Calculated properties

| crystal | theory | remark | thermochemical onset at 0 K [eV] |
|---|---|---|---|
| gas-phase dissociative ionization e⁻ + TaMeCl2 → TaCl2 + CH3⁺ + 2 e⁻ | r2SCAN-D4//ωB97X-D3(BJ) | not checked against measurements; a ground state's spin is unsure | 13.08 |